Simulation summary

formula	space group	functional	remark	mean electron mass [electron masses]
B₂NP	I4̄2d, No. 122	EV93	doubtful	0.37